Simulation summary

Crystal; System; Method; Remark; Average Bi–host bond length for Bi in the sixth atomic layer [Å]; Average length of the Bi–host bonds in the ninth atomic layer [Å]
clean Si(001)-2×1, strained by +1.5% in its plane; neutral Bi atom on Si's site, 2.44 nm² cell; r²SCAN+rVV10; the reference's carrier lies at the surface, so it depends on that one's depth; 2.64; 2.63